Computed values

Within r2SCAN, Ba2AlNbO6 (P4/mmm) is found to have a formation energy of -3.2 eV/atom.

Br3H2ISc2 (P3m1, no. 156) was studied in PBEsol, where its theoretical electronic band gap equals 2.2 eV.

Within MS2, IrNb2Zn (P4/mmm, no. 123) is found to have a formation energy of -0.3 eV/atom.

Within r²SCAN+rVV10, NbNiTe (P3m1, no. 156) is found to have a Debye temperature (elastic) of 253.7 K.

MoSi2-type AlAu2 was studied in r2SCAN, where its unit cell dimension a equals 3.344 Å, its unit cell dimension c equals 8.791 Å, its ρ equals 14.22 g/cm³, its ⟨dNN⟩ equals 2.735 Å, its shortest bond length from Al to its first coordination sphere equals 2.735 Å and its largest Al–ligand distance in the first coordination shell equals 3.344 Å.

AlAs6B2GaIn2 (P1, no. 1) was studied in PBEsol, where its shear sound speed (polycrystalline) equals 2.933 km s⁻¹ and its Debye temperature (elastic) equals 352.8 K.

La3O8Y (Cm, no. 8) was studied in r2SCAN (remark: without LO-TO splitting), where its highest-frequency Γ mode without LO–TO splitting equals 894 cm⁻¹.

AlAsBiGa (P3m1, no. 156) was studied in PET-OMAD-S (machine-learned potential), where its C44 equals 21.80 GPa, its ν_VRH equals 0.303, its longitudinal wave velocity of the polycrystalline aggregate equals 3.713 km s⁻¹, its shear sound speed (polycrystalline) equals 1.974 km s⁻¹ and its Debye temperature (elastic) equals 218.8 K.

Within r2SCAN, AgW5 (Cmmm, no. 65) ((001) plane strained biaxially by +1%) is found to have a density of electronic states g(E) within roughly 0.2 eV on either side of the Fermi level of 0.817 states/eV per atom, an E_strained − E_unstrained of 4.603 meV per atom and a mean in-plane stress (negative in compression) of 4.331 GPa.

WVGe2Si2 (Amm2) was studied in PBEsol+DMFT, where its long-time d-shell moment in the paramagnet (maximum over sites) equals 0.219 μ_B, its maximum equal-time d-shell moment equals 1.840 μ_B and its quasi-particle mass in units of the bare band mass equals 1.175.

Pt2S2Te4Zr (P3m1, no. 156) was studied in HISS, where its theoretical electronic band gap equals 0.0 eV.

BiO12Y6 (R-3, no. 148) was studied in PBEsol (remark: without LO-TO splitting), where its highest-frequency Γ mode without LO–TO splitting equals 613 cm⁻¹.